Calculated properties

- YAlSn$_2$ (P4/mmm, #123), neutral aluminum interstitial, 32-site supercell, all Δμ = 0 relative to the elemental phases: GGA-PBEsol (remark: doubtful) formation energy 1.53 eV
- Sr$_4$SbP$_2$ (I$\bar{4}$2d, #122), neutral phosphorus-on-antimony antisite defect, 28-site supercell, all Δμ = 0 relative to the elemental phases: rMS-RPBEl (remark: doubtful: it includes the strain energy of another functional's geometry) formation energy -0.38 eV